Simulation summary

compound & space group & case & functional & distance from Ga to its nearest atom (on the site nearest the fault plane) [Å] & distance from Ga to its nearest atom (far from the fault) [Å] \\
\hline
silicon carbide (SiC) & F-43m, cubic & substitutional Ga on the Si sublattice at an anti-phase boundary on (110), translated along the interface relative to the ideal geometry, total charge -1 & r2SCAN & 1.982 & 1.995 \\